Calculated properties

Task: estimate the r2SCAN+rVV10 result for the (010) surface of SrSbF5 (Pbcm).
Answer: ionization potential 7.24 eV

Q: What does r2SCAN+rVV10 give for LaCrOS2 (Pnma)?
A: The theoretical band gap is 1.45 eV.

Task: estimate the DFT-r2SCAN result for a (100)-oriented double perovskite Sr2ZnMoO6 surface (I4/m).
Answer: surface energy 0.94 J/m²

Task: estimate the r2SCAN+rVV10 result for a (221)-oriented Ta6ReAu surface (Pm-3).
Answer: surface energy 3.30 J/m²

Task: estimate the DFT-r2SCAN result for rankinite (Ca3Si2O7).
Answer: net moment 0.00 μB per atom

Q: What does DFT-r2SCAN give for a neutral O monovacancy in Ga4Al2O9 (C2/m) (at the O-rich extreme)?
A: The defect formation energy is 4.33 eV.

Q: What does the study of a defect (r2SCAN+rVV10, along one configuration coordinate) give for Pt on the Cu site in Cu2InAlTe4 (I-4)?
A: The width of the defect's emission band at half its height, at 300 K is 0.14 eV.

Q: What does DFT-PBEsol give for a (010)-oriented Sc6TcPd5 surface (Cmmm)?
A: The surface energy is 1.31 J/m².